## cadmium mercury zinc sulfide Cd3HgZn3S7 (R3m)
PET-OMat-S (machine-learned potential) results
lowest optical phonon at the zone centre (negative if imaginary): 21.98 cm⁻¹

## Mg2GeO4 (I4/mmm)
rigid-ion Morse (force field) results
lowest optical phonon at the zone centre (negative if imaginary): -148.2 cm⁻¹

## C10H8Br2Cl2N2Pt (P-1), P = 1 GPa
rVV10 results
lowest optical phonon at the zone centre (negative if imaginary): 44.57 cm⁻¹

## hafnium indium oxide Hf2InO (P6_3/mmc)
SevenNet-0 (machine-learned potential) results
remark: doubtful: it relaxed to a cell whose proportions differ from the given one's by over 8%
lowest optical phonon at the zone centre (negative if imaginary): 37.14 cm⁻¹

## strontium tungsten selenide SrW2Se6 (C2/m)
PET-MAD-S 1.6 (machine-learned potential) results
lowest optical phonon at the zone centre (negative if imaginary): 55.60 cm⁻¹

## lithium actinium arsenide Li3AcAs2 (P-3m1)
PBEsol results
lowest optical phonon at the zone centre (negative if imaginary): 93.44 cm⁻¹

## MnFe5Ni2 intermetallic (I4/mmm)
MEAM (force field) results
lowest optical phonon at the zone centre (negative if imaginary): 43.89 cm⁻¹

## ordered In0.5Al0.5Sb0.5As0.5 (Pmm2)
PBEsol results
lowest optical phonon at the zone centre (negative if imaginary): 53.51 cm⁻¹

## vanadium manganese silicide V3Mn4Si (Pmmm)
MACE-MPA-0 (machine-learned potential) results
lowest optical phonon at the zone centre (negative if imaginary): 143.4 cm⁻¹

## double perovskite La2ZnPtO6
MACE-MPA-0 (machine-learned potential) results
lowest optical phonon at the zone centre (negative if imaginary): 67.40 cm⁻¹

## niobium cobalt boride NbCo3B2 (P6/mmm)
PET-OMat-S (machine-learned potential) results
lowest optical phonon at the zone centre (negative if imaginary): 109.9 cm⁻¹

## calcium lead copper oxide CaPbCu4O6 (Pmm2)
MACE-MPA-0 (machine-learned potential) results
lowest optical phonon at the zone centre (negative if imaginary): 36.62 cm⁻¹

## AuCu4In (Cmmm)
PBEsol results
lowest optical phonon at the zone centre (negative if imaginary): -34.51 cm⁻¹

## Y2GeC (P63/mmc)
HISS results
lowest optical phonon at the zone centre (negative if imaginary): 58.10 cm⁻¹

## strontium aluminum phosphide SrAl2P2 (P6_3/mmc)
MACE-MPA-0 (machine-learned potential) results
lowest optical phonon at the zone centre (negative if imaginary): 59.30 cm⁻¹

## chalcopyrite LiGaSe2
PET-MAD-S 1.6+D3(BJ) (machine-learned potential) results
lowest optical phonon at the zone centre (negative if imaginary): 72.54 cm⁻¹